DFT results

According to ωB97M-V//r2SCAN+rVV10, the etch step (*N)2SiF2 + HF(g) + HF(g) → (*N)SiF3 + *NH + HF(g) (HF breaking the Si-N back bond, with a second HF as the proton's relay; once the site has reacted with 1 HF; the site also has a dative bond to *NH2) on (0001) surface of β-Si₃N₄ with 6.0 NH₂ nm⁻² and 6.0 NH nm⁻² (A = 1.50 nm² per surface cell) (remark: not checked against measurements; a proton is already shared or passed in the adsorbed state) has a co-adsorption energy of both molecules before reaction (negative if bound) of -1.45 eV.